Computed values

compound, symmetry, system, functional, result
zirconium titanium sulfide ZrTiS6, Pm, at 300 kelvin, r2SCAN+rVV10, frequency below which heat is carried (50%) 61 cm-1; frequency below which heat is carried (90%) 151 cm-1
calcium manganese antimonide CaMn2Sb2, P-3m1, at 300 kelvin, r2SCAN+rVV10, frequency below which heat is carried (50%) 52 cm-1; frequency below which heat is carried (90%) 93 cm-1
yttrium silver telluride YAgTe2, P-42_1m, at 300 kelvin, r2SCAN+rVV10, lattice thermal conductivity 1.1 W/(m K); isotopically pure lattice thermal conductivity 1.1 W/(m K); lattice thermal conductivity in 100 nm grains 0.84 W/(m K); lattice thermal diffusivity 0.82 mm²/s; isochoric heat capacity 1.38 MJ/(m³ K); heat capacity weighted anharmonic linewidth percent of frequency 4.6
In2SiTe6, C2/c, -, HSE06 hybrid DFT, electronic permittivity 9.41; refractive index 3.07; birefringence 0.787; reflectance below the gap 0.258; electronic polarisability 59.3 Å³ per formula unit